Calculated properties

Task: estimate the hybrid DFT (HSE06) result for Hf<sub>5</sub>ZrO<sub>6</sub> [No. 174].
Answer: mixing energy relative to ZrO and HfO in the P-62m structure -4.260 meV atom⁻¹